Calculated properties

At the HSE06 level, an aluminum atom occupying a boron lattice site in primitive tetragonal YRh<sub>4</sub>B<sub>4</sub> (1 in every 16 substituted) shows a ΔE<sub>sub</sub> of -0.45 eV.

At the r²SCAN+D3(BJ) level, an indium atom occupying an antimony lattice site in Sc<sub>10</sub>Sn<sub>3</sub>Sb<sub>3</sub> [P31m] (1 in every 9 substituted) shows a ΔE<sub>sub</sub> of 1.27 eV.

At the optB88-vdW level, an antimony atom occupying a germanium lattice site (site 1 of 3) in La<sub>2</sub>Pt<sub>3</sub>HfGe<sub>4</sub> [C222] (1 in every 12 substituted) (remark: doubtful: it includes the strain energy of another functional's geometry) shows a ΔE<sub>sub</sub> of 0.82 eV.

At the optB86b-vdW level, a hafnium atom occupying a lanthanum lattice site (3-fold site) in La<sub>5</sub>Ru<sub>2</sub>Zn [Fmmm] (1 in every 20 substituted) (remark: doubtful: it includes the strain energy of another functional's geometry) shows a ΔE<sub>sub</sub> of 0.55 eV.

According to PET-OMat-S (machine-learned potential), a magnesium atom occupying a zinc lattice site in Cu<sub>2</sub>ZnAl<sub>2</sub> [P2/c] (1 in every 6 substituted) has a ΔE<sub>sub</sub> of 0.04 eV.

According to LDA, a cadmium atom occupying a gold lattice site in LiAuP<sub>2</sub> [C2/m] (1 in every 12 substituted) (remark: doubtful: it includes the strain energy of another functional's geometry) has a ΔE<sub>sub</sub> of 0.42 eV.

According to SCAN+rVV10, a molybdenum atom occupying a tungsten lattice site (site 2 of 2) in WIrRh<sub>2</sub> [Amm2] (1 in every 8 substituted) (remark: doubtful: it includes the strain energy of another functional's geometry) has a ΔE<sub>sub</sub> of 0.03 eV.

At the HSE06 level, a selenium atom occupying a tellurium lattice site (4-fold site) in Rh<sub>3</sub>Te<sub>8</sub> [R-3] (1 in every 24 substituted) (remark: doubtful: it includes the strain energy of another functional's geometry) shows a ΔE<sub>sub</sub> of 0.27 eV.

According to r2SCAN, Cr substituting for Pt in Li2PtH6 [Fm-3m] (1 in 8) has a ΔE<sub>sub</sub> of 5.04 eV.

At the r2SCAN level, P substituting for O (2-fold site) in InSeO3F [P21/m] (1 in 12) shows a ΔE<sub>sub</sub> of 4.74 eV.

According to r2SCAN, a platinum atom occupying a tin lattice site in stannite-type Cu<sub>2</sub>HgSnSe<sub>4</sub> (1 in every 4 substituted) has a ΔE<sub>sub</sub> of 1.61 eV.

At the MACE-MPA-0 (machine-learned potential) level, Zn substituting for Pt in Pt2Al3 [P-3m1] (1 in 18) shows a ΔE<sub>sub</sub> of 2.55 eV.

At the r2SCAN level, Mn substituting for Mg (next to 4 Mg and 12 Zn) in Mg3IrZn8 [P3m1] (1 in 9) shows a ΔE<sub>sub</sub> of -0.06 eV.

According to N12, a niobium atom occupying a vanadium lattice site in Sc<sub>2</sub>VNi<sub>9</sub> [P4/mmm] (1 in every 4 substituted) (remark: doubtful: it includes the strain energy of another functional's geometry) has a ΔE<sub>sub</sub> of -0.36 eV.

At the PBEsol level, a bismuth atom occupying a platinum lattice site (site 2 of 2) in ZrTa<sub>2</sub>Pt<sub>2</sub>Se<sub>10</sub> [P3m1] (1 in every 6 substituted) (remark: doubtful: it includes the strain energy of another functional's geometry) shows a ΔE<sub>sub</sub> of 1.32 eV.

At the SevenNet-0+D3(BJ) (machine-learned potential) level, a bismuth atom occupying a germanium lattice site in chalcopyrite ZnGeP<sub>2</sub> (1 in every 16 substituted) shows a ΔE<sub>sub</sub> of 1.33 eV.